Computed values

- clean MgO(100), surface Mg atom (bonded to 5 O; 2.2 Å below the adsorbate-free surface's top heavy atom) beside intact adsorbed Si2Cl6, adsorbate coverage of 0.71 per nm²: r2SCAN+rVV10 (remark: a bond of the surface opens) shortest bond length Mg-O 2.01 Å, longest bond length Mg-O 2.07 Å